Within transition-state theory on r2SCAN+rVV10, the reaction Mo(CO)6 → MoC6O6(NH2)* (in which the surface's Si-N bond parts, with what it took from the surface in brackets) at a full inhibitor layer of butyltrihydroxysilane (bound by Si(nBu)(OH)3 + NH2* → SiC4H11O3* + NH3; 3.4 per nm²), less one molecule per cell, on a-Si₃N₄ slab terminated by NH₂ (4.3 nm⁻²) and NH (4.3 nm⁻²) (supercell area 1.16 nm², p_gas = 10 Pa) (remark: not checked against measurements; its edge-sharing tetrahedra may be unusually reactive; one patch of a glass that a learned potential made; the reference layer relaxed to a lower form; the slab has a lower form; with estimated vibrations) is found to have a log10 A (s⁻¹), reaction from the adsorbed state, 250 °C of 12.2 and a common logarithm of the forward reaction rate coefficient (per second, from the adsorbed state) at 250 °C of -8.3. The reaction [CH3O3S]* + MoO2Cl2 → Cl* + [CH3O3S]MoO2Cl at a full inhibitor layer of methanesulfonic acid (bound by MeSO3H + OH* → CH3SO3* + H2O; 3.4 per nm²), less one molecule per cell, on amorphous SiO2 with 4.1 OH per nm² (1.45 nm² cell, gas at 10 Pa) was studied in transition-state theory on r2SCAN+rVV10 (remark: not checked against measurements; one patch of a glass that a learned potential made; the slab has a lower form; with estimated vibrations), where its log10 A (s⁻¹), reaction from the adsorbed state, 400 °C equals 11.6 and its common logarithm of the forward reaction rate coefficient (per second, from the adsorbed state) at 400 °C equals 0.9. The reaction HfCp(NMe2)3 → Hf(C5H5)(NMe2)2* + NMe2* (HfCp(NMe2)3 = (cyclopentadienyl)tris(dimethylamido)hafnium) at a full inhibitor layer of butylamine (bound by BuNH2 → C4H10N* + ½ H2; 2.5 per nm²) on bare Ru(0001) (1.57 nm² cell, gas at 10 Pa) was studied in transition-state theory on r2SCAN+rVV10 (remark: not checked against measurements; an unconfirmed saddle; the inhibitors move aside, over an unknown barrier; with estimated vibrations), where its log10 A (s⁻¹), reaction from the adsorbed state, 250 °C equals 8.4 and its common logarithm of the forward reaction rate coefficient (per second, from the adsorbed state) at 250 °C equals -11.8. Within transition-state theory on r2SCAN+rVV10, the reaction HfCp(NMe2)3 → Hf(C5H5)(NMe2)2* + NMe2* (HfCp(NMe2)3 = (cyclopentadienyl)tris(dimethylamido)hafnium) at a full inhibitor layer of ethanethiol (bound by EtSH → C2H5S* + ½ H2; 6.1 per nm²), less one molecule per cell, on clean Cu(111) surface (supercell area 1.48 nm², p_gas = 10 Pa) (remark: not checked against measurements; a surface atom is drawn up, over an unknown barrier; from a constrained structure, not a true saddle; with estimated vibrations) is found to have a log10 A (s⁻¹), reaction from the adsorbed state, 250 °C of 9.8 and a common logarithm of the forward reaction rate coefficient (per second, from the adsorbed state) at 250 °C of -17.5. The reaction C6H6N* + H2 → aniline + H* at a full inhibitor layer of aniline (bound by aniline + OH* → C6H6N* + H2O; 2.3 per nm²) on monoclinic ZrO₂(1̄11), hydroxylated (4.5 bridging OH per nm²) (supercell area 1.33 nm², p_gas = 10 Pa) was studied in transition-state theory on r2SCAN+rVV10 (remark: this method missed its lab check on layers' densities and losses; with estimated vibrations), where its log10 A (s⁻¹), reaction from the adsorbed state, 250 °C equals 10.3 and its common logarithm of the forward reaction rate coefficient (per second, from the adsorbed state) at 250 °C equals 2.7. The reaction MoO2Cl2 → MoO2Cl* + Cl* at a full inhibitor layer of butylphosphonic acid (bound by BuPO3H2 → PC4H10O3* + ½ H2; 5.4 per nm²), less one molecule per cell, on clean W(110) surface (supercell area 1.48 nm², p_gas = 10 Pa) was studied in transition-state theory on r2SCAN+rVV10 (remark: not checked against measurements; from a constrained structure, not a true saddle; the adsorbed precursor is ionized, so this holds only at about one per cell; the inhibitors move aside, over an unknown barrier; the reference layer relaxed to a lower form; the top may be a constrained point on the way into the layer; with estimated vibrations), where its log10 A (s⁻¹), reaction from the adsorbed state, 400 °C equals 12.2 and its common logarithm of the forward reaction rate coefficient (per second, from the adsorbed state) at 400 °C equals 5.9. The reaction O-[C2H5]* + MoO2Cl2 → O-MoO2Cl* + [C2H5]Cl at a full inhibitor layer of iodoethane (bound by EtI + H* → C2H5* + HI; 4.5 per nm²) on a-Al₂O₃ (7.2 OH/nm²) (supercell area 1.11 nm², p_gas = 10 Pa) was studied in transition-state theory on r2SCAN+rVV10 (remark: not checked against measurements; from a constrained structure, not a true saddle; one patch of a glass that a learned potential made; the slab has a lower form; with estimated vibrations), where its log10 A (s⁻¹), reaction from the adsorbed state, 400 °C equals 13.2 and its common logarithm of the forward reaction rate coefficient (per second, from the adsorbed state) at 400 °C equals 1.8. Within transition-state theory on r2SCAN+rVV10, the reaction GeH4 → GeH3* + H* (with the H going to the surface's O) on a-HfO₂ (6.7 OH/nm²) (supercell area 1.19 nm², p_gas = 10 Pa) (remark: this method missed its lab check on sticking probabilities; one patch of a glass that a learned potential made; other bonds change too; with estimated vibrations) is found to have a log10 A (s⁻¹), reaction from the adsorbed state, 250 °C of 10.3 and a common logarithm of the forward reaction rate coefficient (per second, from the adsorbed state) at 250 °C of 2.3. Within transition-state theory on r2SCAN+rVV10, the reaction MoOCl4 → MoOCl3* + Cl* at a full inhibitor layer of butanal (bound by butanal → C4H7O* + ½ H2; 5.9 per nm²), less one molecule per cell, on clean Mo(110) surface (supercell area 1.54 nm², p_gas = 10 Pa) (remark: not checked against measurements; from a constrained structure, not a true saddle; the adsorbed precursor is ionized, so this holds only at about one per cell; the rate leaves out the wait in a deeper state, so may be far too fast; the top may be a constrained point on the way into the layer; with estimated vibrations) is found to have a log10 A (s⁻¹), reaction from the adsorbed state, 400 °C of 12.6 and a common logarithm of the forward reaction rate coefficient (per second, from the adsorbed state) at 400 °C of 7.4. The reaction Si-H* + Ru(PhEt)(Et-chd) → Si-Ru(Et-chd)(PhEt·H)* (Ru(PhEt)(Et-chd) = (1-ethyl-1,4-cyclohexadiene)(ethylbenzene)ruthenium) on Si(100)-2×1:H, with a single H on every dimer atom (supercell area 1.18 nm², p_gas = 10 Pa) was studied in transition-state theory on r2SCAN+rVV10 (remark: this method missed its lab check on sticking probabilities; a higher saddle may lie on the way; a lower path may exist; crowded by its periodic images; with estimated vibrations), where its log10 A (s⁻¹), reaction from the adsorbed state, 250 °C equals 10.5 and its common logarithm of the forward reaction rate coefficient (per second, from the adsorbed state) at 250 °C equals -0.5. Within transition-state theory on r2SCAN+rVV10, the reaction Ru(EtCp)(dmpd) → Ru(dmpd)* + EtCp* (Ru(EtCp)(dmpd) = (2,4-dimethylpentadienyl)(ethylcyclopentadienyl)ruthenium) at a full inhibitor layer of butanethiol (bound by BuSH → C4H9S* + ½ H2; 5.6 per nm²), less one molecule per cell, on bare TiN(100) slab (supercell area 1.78 nm², p_gas = 10 Pa) (remark: not checked against measurements; from a constrained structure, not a true saddle; its electronic state is in doubt; the reference layer relaxed to a lower form; with estimated vibrations) is found to have a log10 A (s⁻¹), reaction from the adsorbed state, 250 °C of 13.9 and a common logarithm of the forward reaction rate coefficient (per second, from the adsorbed state) at 250 °C of -48.5. The reaction Hf(MeCp)2Me(OMe) → Hf(MeCp)2(OMe)* + Me* (Hf(MeCp)2Me(OMe) = methoxo(methyl)bis(methylcyclopentadienyl)hafnium) on Cu native-oxide surrogate, Cu₂O(100) with 5.6 bridging OH per square nanometer (supercell area 1.43 nm², p_gas = 10 Pa) was studied in transition-state theory on r2SCAN+rVV10 (remark: this method missed its lab check on sticking probabilities; with estimated vibrations), where its log10 A (s⁻¹), reaction from the adsorbed state, 250 °C equals 11.3 and its common logarithm of the forward reaction rate coefficient (per second, from the adsorbed state) at 250 °C equals 1.2. Within transition-state theory on r2SCAN+rVV10, the reaction [C6H5N]H* + Hf(NMe2)4 → [C6H5N]Hf(NMe2)3* + HNMe2 (Hf(NMe2)4 = tetrakis(dimethylamido)hafnium) at a full inhibitor layer of aniline (bound by aniline + OH* → C6H6N* + H2O; 2.7 per nm²), less one molecule per cell, on amorphous MoO3 with 4.1 OH per nm² (a model of molybdenum's native oxide) (1.46 nm² cell, gas at 10 Pa) (remark: not checked against measurements; a higher saddle may lie on the way; a structure isn't fully relaxed; from a constrained structure, not a true saddle; its electronic state is in doubt; one patch of a glass that a learned potential made; with estimated vibrations) is found to have a log10 A (s⁻¹), reaction from the adsorbed state, 250 °C of 13.1 and a common logarithm of the forward reaction rate coefficient (per second, from the adsorbed state) at 250 °C of 3.1. The reaction BuSH → SBu* + H* (by S-H scission; BuSH = butanethiol) on amorphous InGaZnO4 with 6.9 OH per nm² (1.16 nm² cell, gas at 10 Pa) was studied in transition-state theory on r2SCAN+rVV10 (remark: this method missed its lab check on sticking probabilities; a lower path may exist; one patch of a glass that a learned potential made; the slab has a lower form; with estimated vibrations), where its log10 A (s⁻¹), reaction from the adsorbed state, 250 °C equals 12.9 and its common logarithm of the forward reaction rate coefficient (per second, from the adsorbed state) at 250 °C equals 8.0. The reaction O-H* + SiMe3(NMe2) → O-SiMe3* + HNMe2 (SiMe3(NMe2) = (dimethylamino)trimethylsilane) on hydroxylated wurtzite ZnO(0001), with 5.6 bridging OH per nm² (1.08 nm² cell, gas at 10 Pa) was studied in transition-state theory on r2SCAN+rVV10 (remark: this method missed its lab check on sticking probabilities; a lower path may exist; includes a rearrangement of the surface; the polar slab has an unscreened field; with estimated vibrations), where its log10 A (s⁻¹), reaction from the adsorbed state, 250 °C equals 11.6 and its common logarithm of the forward reaction rate coefficient (per second, from the adsorbed state) at 250 °C equals 2.5. Within transition-state theory on r2SCAN+rVV10, the reaction N-H* + SiH3Me → N-SiH2Me* + H2 (SiH3Me = methylsilane) on NH₂/OH/NH-terminated amorphous Si₂N₂O (1.7, 3.4 and 3.4 groups/nm², respectively) (supercell area 1.18 nm², p_gas = 10 Pa) (remark: this method missed its lab check on sticking probabilities; its edge-sharing tetrahedra may be unusually reactive; one patch of a glass that a learned potential made; the slab has a lower form; with estimated vibrations) is found to have a log10 A (s⁻¹), reaction from the adsorbed state, 250 °C of 10.9 and a common logarithm of the forward reaction rate coefficient (per second, from the adsorbed state) at 250 °C of -3.1.